DFT results

With LDA, we obtain for a nanosheet of MoHfS4 a work function of 6.40 eV. With PBE, we obtain for Sc2InYN4 in P2/m, No. 10 a formation enthalpy of -1.27 eV/atom. With PBE, we obtain for Li5TiP3 in C2/c, No. 15 a mean atomic volume of 16.6 A^3/atom. Calculations on ordered W0.25Mo0.75O3 in Pm, No. 6 (-0.75% isotropic strain within the (001) plane) with rev-vdW-DF2 yield a mean atomic volume of 12.7 A^3/atom.